Calculated properties

r²SCAN-D4//PBE0-D3(BJ) gives the gas-phase reaction P(NMe2) → P + NMe2 (remark: not checked against measurements) a bond dissociation enthalpy at 298 K of 264.2 kJ mol⁻¹.
ωB97M(2)//PBE0-D3(BJ) gives the gas-phase reaction PH2(OtBu) → PH2 + OtBu (remark: not checked against measurements) a bond dissociation enthalpy at 298 K of 334.8 kJ mol⁻¹.
r²SCAN-D4//PBE0-D3(BJ) predicts that the gas-phase reaction SiF4(NH3) → SiF4 + NH3 (remark: not checked against measurements) has a bond dissociation enthalpy at 298 K of 37.8 kJ mol⁻¹.
PBE0-D3(BJ) gives the gas-phase reaction AuMe(CNMe) → AuMe + CNMe (CNMe: methyl isocyanide) (remark: this method missed its lab check) a bond dissociation enthalpy at 298 K of 180.1 kJ mol⁻¹ and a ΔS of reaction at T = 298 K and p = 1 bar of 141 J/(mol K).
PBE0-D3(BJ) gives the gas-phase reaction Bi(NMe2) → Bi + NMe2 (remark: not checked against measurements; a ground state's spin is unsure) a bond dissociation enthalpy at 298 K of 141.7 kJ mol⁻¹ and a ΔS of reaction at T = 298 K and p = 1 bar of 120 J/(mol K).
PBE0-D3(BJ) gives the gas-phase reaction Se(SiMe3)2 → Se(SiMe3) + SiMe3 a bond dissociation enthalpy at 298 K of 338.6 kJ mol⁻¹ and a ΔS of reaction at T = 298 K and p = 1 bar of 187 J/(mol K).
ωB97M-V//PBE0-D3(BJ) predicts that the gas-phase reaction SnMe → Sn + Me (remark: spin-orbit coupling is treated only roughly) has a bond dissociation enthalpy at 298 K of 209.9 kJ mol⁻¹, a ΔG_r at 298 K and 1 bar of 180 kJ mol⁻¹, a ΔG_r at 500 K and 1 bar of 160 kJ mol⁻¹ and a ΔG_r at 700 K and 1 bar of 139 kJ mol⁻¹.
ωB97M-V//PBE0-D3(BJ) gives the gas-phase reaction GaCp → Ga + Cp (remark: not checked against measurements) a bond dissociation enthalpy at 298 K of 350.2 kJ mol⁻¹, a ΔG_r at 298 K and 1 bar of 305 kJ mol⁻¹, a ΔG_r at 500 K and 1 bar of 275 kJ mol⁻¹ and a ΔG_r at 700 K and 1 bar of 244 kJ mol⁻¹.
PBE0-D3(BJ) predicts that the gas-phase reaction SiCl3Br → SiCl3 + Br has a bond dissociation enthalpy at 298 K of 371.3 kJ mol⁻¹ and a ΔS of reaction at T = 298 K and p = 1 bar of 140 J/(mol K).
r²SCAN-D4//PBE0-D3(BJ) predicts that the gas-phase reaction Ta(NMe2)4 → Ta(NMe2)3 + NMe2 (remark: not checked against measurements) has a bond dissociation enthalpy at 298 K of 330.5 kJ mol⁻¹.
PBE0-D3(BJ) predicts that the gas-phase reaction Ta(NtBu)(NEtMe)3 → Ta(NtBu)(NEtMe)2 + NEtMe (remark: not checked against measurements) has a bond dissociation enthalpy at 298 K of 368.9 kJ mol⁻¹ and a ΔS of reaction at T = 298 K and p = 1 bar of 214 J/(mol K).
ωB97M(2)//PBE0-D3(BJ) predicts that the gas-phase reaction AlCl2(OSiH3) → AlCl(OSiH3) + Cl (remark: not checked against measurements) has a bond dissociation enthalpy at 298 K of 484.3 kJ mol⁻¹.
r²SCAN-D4//PBE0-D3(BJ) gives the gas-phase reaction Se(OtBu)2 → Se(OtBu) + OtBu (remark: not checked against measurements) a bond dissociation enthalpy at 298 K of 229.6 kJ mol⁻¹.
PBE0-D3(BJ) predicts that the gas-phase reaction TeMeF → TeMe + F (remark: spin-orbit coupling is treated only roughly) has a bond dissociation enthalpy at 298 K of 338.9 kJ mol⁻¹ and a ΔS of reaction at T = 298 K and p = 1 bar of 118 J/(mol K).
ωB97M(2)//PBE0-D3(BJ) predicts that the gas-phase reaction Si(GeH3)(NMe2)3 → Si(NMe2)3 + GeH3 has a bond dissociation enthalpy at 298 K of 316.5 kJ mol⁻¹.
CCSD(T)//PBE0-D3(BJ) gives the gas-phase reaction GeCl3Br → GeCl3 + Br a bond dissociation enthalpy at 298 K of 315.4 kJ mol⁻¹.
ωB97M-V//PBE0-D3(BJ) gives the gas-phase reaction InH3 → InH2 + H (remark: not checked against measurements) a bond dissociation enthalpy at 298 K of 303.3 kJ mol⁻¹, a ΔG_r at 298 K and 1 bar of 268 kJ mol⁻¹, a ΔG_r at 500 K and 1 bar of 243 kJ mol⁻¹ and a ΔG_r at 700 K and 1 bar of 217 kJ mol⁻¹.
ωB97M(2)//PBE0-D3(BJ) gives the gas-phase reaction InHI2 → InI2 + H (remark: not checked against measurements) a bond dissociation enthalpy at 298 K of 269.4 kJ mol⁻¹.
ωB97M-V//PBE0-D3(BJ) predicts that the gas-phase reaction Ta(OtBu)5 → Ta(OtBu)4 + OtBu (remark: not checked against measurements) has a bond dissociation enthalpy at 298 K of 419.7 kJ mol⁻¹, a ΔG_r at 298 K and 1 bar of 348 kJ mol⁻¹, a ΔG_r at 500 K and 1 bar of 298 kJ mol⁻¹ and a ΔG_r at 700 K and 1 bar of 249 kJ mol⁻¹.
ωB97M(2)//PBE0-D3(BJ) predicts that the gas-phase reaction SiCl3(StBu) → SiCl3 + StBu (remark: not checked against measurements) has a bond dissociation enthalpy at 298 K of 368.6 kJ mol⁻¹.
CCSD(T)//PBE0-D3(BJ) gives the gas-phase reaction Ta(NMe2)3 → Ta(NMe2)2 + NMe2 (remark: not checked against measurements) a bond dissociation enthalpy at 298 K of 367.8 kJ mol⁻¹.
PBE0-D3(BJ) gives the gas-phase reaction CoI(CO)4 → Co(CO)4 + I a bond dissociation enthalpy at 298 K of 150.1 kJ mol⁻¹ and a ΔS of reaction at T = 298 K and p = 1 bar of 143 J/(mol K).
ωB97M-V//PBE0-D3(BJ) gives the gas-phase reaction PH2(hmds) → PH2 + hmds (hmds: bis(trimethylsilyl)amido) (remark: not checked against measurements) a bond dissociation enthalpy at 298 K of 340.0 kJ mol⁻¹, a ΔG_r at 298 K and 1 bar of 283 kJ mol⁻¹, a ΔG_r at 500 K and 1 bar of 244 kJ mol⁻¹ and a ΔG_r at 700 K and 1 bar of 207 kJ mol⁻¹.
PBE0-D3(BJ) gives the gas-phase reaction Hf(MeCp)(OMe)3 → Hf(MeCp)(OMe)2 + OMe (remark: not checked against measurements) a bond dissociation enthalpy at 298 K of 442.5 kJ mol⁻¹ and a ΔS of reaction at T = 298 K and p = 1 bar of 181 J/(mol K).
ωB97M-V//PBE0-D3(BJ) gives the gas-phase reaction Ti(OMe)3(OEt) → Ti(OMe)2(OEt) + OMe (remark: not checked against measurements; unsure, as CCSD(T) disagrees) a bond dissociation enthalpy at 298 K of 371.6 kJ mol⁻¹, a ΔG_r at 298 K and 1 bar of 316 kJ mol⁻¹, a ΔG_r at 500 K and 1 bar of 276 kJ mol⁻¹ and a ΔG_r at 700 K and 1 bar of 235 kJ mol⁻¹.
r²SCAN-D4//PBE0-D3(BJ) gives the gas-phase reaction TiCp(OMe)3 → TiCp(OMe)2 + OMe (remark: not checked against measurements) a bond dissociation enthalpy at 298 K of 351.9 kJ mol⁻¹.
PBE0-D3(BJ) predicts that the gas-phase reaction LaCp2(CF3) → LaCp2 + CF3 (remark: not checked against measurements) has a bond dissociation enthalpy at 298 K of 312.6 kJ mol⁻¹ and a ΔS of reaction at T = 298 K and p = 1 bar of 153 J/(mol K).
ωB97M(2)//PBE0-D3(BJ) gives the gas-phase reaction MoF5(NEtMe) → MoF5 + NEtMe (remark: not checked against measurements) a bond dissociation enthalpy at 298 K of 218.0 kJ mol⁻¹.
ωB97M(2)//PBE0-D3(BJ) gives the gas-phase reaction Sn(OtBu)2 → Sn(OtBu) + OtBu (remark: not checked against measurements) a bond dissociation enthalpy at 298 K of 354.1 kJ mol⁻¹.
r²SCAN-D4//PBE0-D3(BJ) gives the gas-phase reaction Cu(acac)(N2) → Cu(acac) + N2 (acac: acetylacetonato) (remark: this method missed its lab check) a bond dissociation enthalpy at 298 K of 116.7 kJ mol⁻¹.
ωB97M-V//PBE0-D3(BJ) predicts that the gas-phase reaction TiCl3(SMe) → TiCl3 + SMe (remark: not checked against measurements; unsure, as CCSD(T) disagrees) has a bond dissociation enthalpy at 298 K of 233.4 kJ mol⁻¹, a ΔG_r at 298 K and 1 bar of 191 kJ mol⁻¹, a ΔG_r at 500 K and 1 bar of 160 kJ mol⁻¹ and a ΔG_r at 700 K and 1 bar of 130 kJ mol⁻¹.
ωB97M(2)//PBE0-D3(BJ) gives the gas-phase reaction InMe3(py) → InMe3 + pyridine (py: pyridine) (remark: this method missed its lab check) a bond dissociation enthalpy at 298 K of 74.4 kJ mol⁻¹.